First-principles data

Task: estimate the r2SCANh result for lithium calcium orthosilicate in No. 121.
Answer: net magnetization 0.00 μB/atom

Q: What does Boltzmann equation in the hybrid HSE06 give for Ca4As2O9 in P-3c1?
A: The off-diagonal share of the lattice thermal conductivity at room temperature in an HSE06 BTE calculation is 27.44 %, the κL,max/κL,min at room temperature (HSE06, BTE) is 1.12, the min. principal κL (300 K, BTE, HSE06) is 2.41 W/m-K, the mean relative phonon linewidth at room temperature (HSE06) is 4.4 % and the κl,avg (HSE06, T = 300 K) is 2.5 W/m-K.

Task: estimate the r2SCAN+U result for MgFeCrO₄ in No. 91.
Answer: max. atomic moment 3.79 Bohr magnetons, spontaneous magnetization 0.32 T and ferromagnetic stabilization energy relative to the lowest competing magnetic order -122 meV per magnetic atom

Task: estimate the r²SCAN result for Y2CH in P3m1.
Answer: calculated bandgap 0.00 eV